Au1 Br3 Cl1 Fe1 in P1 / r2SCAN+U+rVV10 shifted to the HSE06 gap / calculated absorption onset relative to the band gap: 0.07 eV / photon energy hν at the 10 per micron onset of direct absorption: 2.33 eV / direct absorption coefficient at 589 nm: 1.7 per μm / limiting efficiency of a 0.5-micrometre-thick solar cell based on the direct absorption spectrum: 19.8 %
In3 Pu1 Te6 Y2 in C2/m / r2SCAN+rVV10 shifted to the HSE06 gap / calculated absorption onset relative to the band gap: 0.16 eV / photon energy hν at the 10 per micron onset of direct absorption: 0.79 eV / direct absorption coefficient at 589 nm: 9.1 per μm / limiting efficiency of a 0.5-micrometre-thick solar cell based on the direct absorption spectrum: 16.1 %
Au2 Ca1 Ge1 S4 in I222 / r2SCAN+rVV10 shifted to the HSE06 gap / calculated absorption onset relative to the band gap: 1.01 eV / photon energy hν at the 10 per micron onset of direct absorption: 3.38 eV / direct absorption coefficient at 589 nm: 0.00 per μm / limiting efficiency of a 0.5-micrometre-thick solar cell based on the direct absorption spectrum: 8.2 %
Cd1 Mg1 Te2 in Pmn2₁ / r2SCAN+rVV10 shifted to the HSE06 gap / calculated absorption onset relative to the band gap: 0.09 eV / photon energy hν at the 10 per micron onset of direct absorption: 3.40 eV / direct absorption coefficient at 589 nm: 0.00 per μm / limiting efficiency of a 0.5-micrometre-thick solar cell based on the direct absorption spectrum: 13.4 %
KNi(N₂HS₂)(CN)₂ in P2₁/c / r2SCAN+rVV10 shifted to the HSE06 gap / calculated absorption onset relative to the band gap: 0.01 eV / photon energy hν at the 10 per micron onset of direct absorption: 2.51 eV / direct absorption coefficient at 589 nm: 0.00 per μm / limiting efficiency of a 0.5-micrometre-thick solar cell based on the direct absorption spectrum: 13.0 %
Li3 Pu1 Sc2 Te6 in C2/m / r2SCAN+rVV10 shifted to the HSE06 gap / calculated absorption onset relative to the band gap: 0.25 eV / photon energy hν at the 10 per micron onset of direct absorption: 2.15 eV / direct absorption coefficient at 589 nm: 8.1 per μm / limiting efficiency of a 0.5-micrometre-thick solar cell based on the direct absorption spectrum: 26.9 %
CuAl5Te8 in P-42m / r2SCAN+rVV10 shifted to the HSE06 gap / calculated absorption onset relative to the band gap: 0.48 eV / photon energy hν at the 10 per micron onset of direct absorption: 2.91 eV / direct absorption coefficient at 589 nm: 1.1 per μm / limiting efficiency of a 0.5-micrometre-thick solar cell based on the direct absorption spectrum: 16.8 %
Ba4 P4 Si1 in P4₂/nmc / r2SCAN+rVV10 shifted to the HSE06 gap / calculated absorption onset relative to the band gap: 0.50 eV / photon energy hν at the 10 per micron onset of direct absorption: 1.82 eV / direct absorption coefficient at 589 nm: 15 per μm / limiting efficiency of a 0.5-micrometre-thick solar cell based on the direct absorption spectrum: 21.0 %